First-principles data

Ga2Zr (Fd-3m, No. 227) | DFT (r2SCAN) | crystal density 7.52 g/cm³ | cohesion energy 4.34 eV atom⁻¹ | density of states at the Fermi level 0.13 per eV per atom